DFT results

initially clean Cu(111) after adsorption of 18.2 O atoms per nm², reaction O(g) → O(surface), 0.66 nm² cell by r2SCAN+rVV10 (remark: this method missed its lab check; a rebuilt layer, which a real surface needn't reach; r2SCAN+rVV10's magnetism here may be an artefact) -> mean energy of reaction for building up this coverage from zero -4.38 eV
AlN(10-10), with one OH on each top Al and one H on each top N, after adsorbing 6.5 HCl per nm², reaction HCl(g) → HCl(surface, split or whole), 0.93 nm² cell by HSE06//r2SCAN+rVV10 (remark: not checked against measurements; a rebuilt layer, which a real surface needn't reach; the starting surface has a lower form) -> mean energy of reaction for building up this coverage from zero -1.07 eV, mean energy of reaction for raising the coverage from 4.3 per nm² to this value -1.28 eV
initially bare Al(111), after adsorbing 4.8 S per nm², reaction S(g) → S(surface), 0.83 nm² cell by RPBE//r2SCAN+rVV10 (remark: r2SCAN+rVV10 missed its lab check) -> mean energy of reaction for building up this coverage from zero -4.42 eV
HF-treated amorphous HfO₂ with 6.7 HF/nm² adsorbed on a surface that started with 6.7 OH/nm², reaction HF(g) → HF(surface, split or whole), 1.20 nm² cell by rev-vdW-DF2//r2SCAN+rVV10 (remark: not checked against measurements; a rebuilt layer, which a real surface needn't reach; one patch of a glass that a learned potential made) -> mean energy of reaction for building up this coverage from zero -1.28 eV, mean energy of reaction for raising the coverage from 5.0 per nm² to this value -1.21 eV
Cl-passivated Si(111) slab, one Cl per top Si atom, with 3.5 Cl per square nanometre adsorbed on it, reaction HCl(g) → Cl(surface) + 1/2 H2(g), 1.15 nm² cell by RPBE//r2SCAN+rVV10 (remark: r2SCAN+rVV10 missed its lab check on metals; a rebuilt layer, which a real surface needn't reach) -> mean energy of reaction for building up this coverage from zero 0.46 eV
TiO₂(110) (rutile, initially clean) following 1:2 O-to-Cl exchange of 3.5 O/nm², reaction O(surface) + Cl2(g) → 2 Cl(surface) + 1/2 O2(g), 1.15 nm² cell by RPBE//r2SCAN+rVV10 (remark: not checked against measurements; sensitive to the slab's thickness) -> mean energy of reaction for building up this coverage from zero 0.47 eV
hydroxylated α-Al₂O₃(0001) with 15.3 bridge-bonded OH per nm², in which 15.3 OH per nm² have been substituted by F, reaction OH(surface) + HF(g) → F(surface) + H2O(g), 1.37 nm² cell by RPBE//r2SCAN+rVV10 (remark: not checked against measurements) -> mean energy of reaction for building up this coverage from zero -0.57 eV, mean energy of reaction for raising the coverage from 10.2 per nm² to this value -0.42 eV
HF/β-Si₃N₄(0001) (adsorbed amount 1.3 nm⁻², surface groups before adsorption: 6.0 F/nm² and 6.0 NH/nm²), reaction HF(g) → HF(surface, split or whole), 1.50 nm² cell by RPBE//r2SCAN+rVV10 (remark: not checked against measurements; a rebuilt layer, which a real surface needn't reach) -> mean energy of reaction for building up this coverage from zero -0.67 eV, mean energy of reaction for raising the coverage from 0.7 per nm² to this value -1.32 eV